At the PET-OMat-S (machine-learned potential) level, InCr2Cl6 (10-11) (space group P-31m, #162) (thickness t = 12.7 Å) shows a surface energy of 0.0 J/m2.
According to HSE06 hybrid DFT, TeO2 (0 1 0) (space group Fdd2, #43) (thickness t = 13.2 Å) has a surface energy of 0.4 J/m2.
At the HSE06 hybrid DFT level, Sn2HfMg (10-10) (space group R-3m, #166) (thickness t = 8.6 Å) (remark: doubtful: it includes the strain energy of another functional's geometry) shows a surface energy of 0.9 J/m2.
According to HSE06 hybrid DFT, the (100) surface of WAl (space group P4/nmm) (13.0 Å film) (remark: doubtful: it includes the strain energy of another functional's geometry) has a surface energy of 3.0 J/m2.
According to AM05, Sn2PdLa8 (0 0 1) (space group C2/m, #12) (thickness t = 19.3 Å) (remark: doubtful: it includes the strain energy of another functional's geometry) has a surface energy of 1.1 J/m2.
According to r²SCAN+D3(BJ)-ATM+SOC, IrRuTaMg (1 1 0) (space group F-43m, #216) (thickness t = 11.0 Å) (remark: doubtful: it includes the strain energy of another functional's geometry) has a surface energy of 2.9 J/m2.
At the HSE06 hybrid DFT level, Al4Cu (10-11) (space group R-3m, #166) (thickness t = 12.1 Å) (remark: doubtful: it includes the strain energy of another functional's geometry) shows a surface energy of 1.0 J/m2.
According to PET-MAD-S 1.6+D3(BJ) (machine-learned potential), K2CsAt3 (10-10) (space group P-3m1, #164) (thickness t = 4.5 Å) has a surface energy of 0.2 J/m2.
According to DFT (PBEsol), the (10-10) surface of heterogenite (HCoO2) (space group R-3m, #166) (thickness t = 6.6 Å) has a surface energy of 2.3 J/m2.
At the r2SCAN meta-GGA level, the (0001) surface of Rh7Co2 (space group P-31m) (12.8 Å film) (remark: not the ground state) shows a surface energy of 1.8 J/m2.
According to DFT (PBEsol), the (010) surface of Ba2HgO2Br2 (space group C2/m) (4.2 Å film) has a surface energy of 0.4 J/m2.
At the optPBE-vdW level, ZnNi2Co (1 1 0) (space group P4/mmm, #123) (thickness t = 7.1 Å) (remark: doubtful: it includes the strain energy of another functional's geometry) shows a surface energy of 2.0 J/m2.